DFT results

hydroxylated α-cristobalite SiO2(101) (single silanols, 4.9 OH/nm²), band of the Si-O stretch of O bonded to Hf and Si (mixed with the Hf-O stretch of O bonded to Hf and Si; one mode per cell) at the reacting site before the step O-HfCl3* + H2S → O-HfCl2(SH)* + HCl (earlier: HfCl4 binds at O-H and loses Cl as HCl), computational cell 1.6 nm² in area by r²SCAN+rVV10 (remark: not checked against measurements) → infrared intensity (per cell, field normal to the surface) 340 km/mol
uncovered (-111) face of HfO2 in the monoclinic phase, one impact of a neutral 5 eV F atom, 0° off-normal, 0 K slab, initial line of flight 0.80 Å from O (z = 1.2 Å) and 1.59 Å from Hf (z = 1.2 Å), depth z positive into the slab from the outermost host atom by r²SCAN molecular dynamics (remark: the total energy wasn't well conserved; one trajectory, not a mean) → kinetic energy of the slab (at 1.2 fs) 0.00 eV, kinetic energy of the slab (at 9.8 fs) 0.01 eV, kinetic energy of the slab (at 18.2 fs) 0.06 eV, kinetic energy of the slab (at 26.6 fs) 0.13 eV, kinetic energy of the slab (at 35.6 fs) 0.81 eV, kinetic energy of the slab (at 41.1 fs) 2.35 eV
Al3Ni (space group Pnma), nickel-on-aluminum-site plus aluminum monovacancy pair by r2SCAN meta-GGA (remark: this method missed its lab check on diffusion in compounds; its lowest form is Ni vacancy plus 2 × Ni on Al's site; a lower path may exist) → migration barrier (along a) 1.10 eV, activation energy of diffusion, formation plus migration (along a, stoichiometric crystal at 300 °C) 3.56 eV, migration barrier counted from the lowest metastable state on its path (along a) 1.01 eV, migration barrier (along b) 1.10 eV, activation energy of diffusion, formation plus migration (along b, stoichiometric crystal at 300 °C) 3.56 eV, migration barrier counted from the lowest metastable state on its path (along b) 1.00 eV
Al3Zr (space group Pm-3m), anti-site disordering, S_LRO = 0.74, versus 1 for the ordered crystal and 0 for random site occupancy by GGA-PBEsol → typical distance from Zr to the nearest Zr 3.01 Å, typical distance from Zr to the nearest Al 2.84 Å, typical distance from Al to the nearest Al 2.84 Å
free-standing α-Al2O3(11-20) thin film (corundum, R-3c, 6 cation layers), Miller indices referred to a 4.8 × 4.8 × 13.0 Å cell, under +2% biaxial strain, clean surfaces by r²SCAN+rVV10 (remark: not checked against measurements) → mean cation Bader charge in cation layer 1 (counted from the surface, mean of both faces) 2.50 e, mean cation Bader charge in cation layer 2 (counted from the surface, mean of both faces) 2.52 e, mean cation Bader charge in cation layer 3 (counted from the surface, mean of both faces) 2.52 e
NH3(a) + F(a) → NH2(a) + HF(a) step on a β-Mo2N(001) slab with both Mo and N in the terminating layer by rev-vdW-DF2 (remark: this method missed its lab check; the program warned about an electronic state; a lower minimum lies just before the saddle) → activation barrier from the separately adsorbed reactants 1.25 eV
amorphous InGaZnO4 of low density (4.75 g/cm³), O atom (neighbours Zn at 2.05 Å (which has 4 O), Zn at 2.05 Å (4 O), In at 2.10 Å (5 O), In at 2.21 Å (5 O)), defect-free, quenched sample 4, 1 eV broadening, energy scale calibrated to ZnO's measured peak by LAK with a full core hole on r²SCAN geometries (remark: such values missed their lab check; a learned potential made the glass) → onset of the O K-edge absorption (where the cross-section reaches 0.25 Mb) 531.62 eV, centroid of the O K-edge absorption (over 528 to 548 eV) 538.39 eV, peak energy of the O K-edge absorption (1st of 4 peaks) 534.1 eV, peak energy of the O K-edge absorption (2nd of 4 peaks) 536.0 eV, peak energy of the O K-edge absorption (3rd of 4 peaks) 538.2 eV, peak energy of the O K-edge absorption (4th of 4 peaks) 545.6 eV
O in place of N at the 180° domain wall on (21-30) in wurtzite GaN, an IDB* with a kink every 2½ cells, whose step moves those kinks, charge +1, one defect per 87 Å² of wall by HSE06 on r²SCAN+rVV10 geometries (remark: not checked against measurements; uncorrected for its images' field, which can attract the wall) → binding energy to the wall (positive if they attract) 0.198 eV, size of its energy difference between the two domains 0.000 eV
OH adsorbed on Ir(111) with an F precoverage of 11.6 nm⁻², slab area 1.03 × 10⁻¹⁴ cm² per cell by RPBE//rev-vdW-DF2 (remark: the same calculation in rev-vdW-DF2 missed its lab check on clean surfaces) → formation energy (against H2O(g) and H2(g)) 0.33 eV, change in adsorption energy from the clean surface (positive if weaker) -0.34 eV
CH2CHC/δ-Ni2Si(100) (Ni-terminated, axes b < a < c) by rev-vdW-DF2 → net Bader charge on the adsorbate -1.00 e, work function change on adsorption (one adsorbate per 1.05 nm²) -0.39 eV, highest harmonic wavenumber of the adsorbate 3127 cm-1
Se at the Σ5 (210)[001] symmetric tilt grain boundary in fcc Cu, one solute atom per 0.86 nm² by GGA-PBEsol (remark: only its sign in r2SCAN was checked against measurements) → Rice-Wang change in the work of separation per solute atom (negative if embrittling) (solute left where the cleavage finds it) -1.38 eV
isolated neutral Zr–Mo atom pair, lowest state found, V(r)/(Z_1Z_2e²/4πε_0r) by scalar-relativistic r²SCAN (remark: not checked against measurements) → screening function (0.3 Å apart) 0.126, screening function (0.35 Å apart) 0.0993, screening function (0.4 Å apart) 0.0809, screening function (0.45 Å apart) 0.0641, screening function (0.5 Å apart) 0.0510, screening function (0.6 Å apart) 0.0341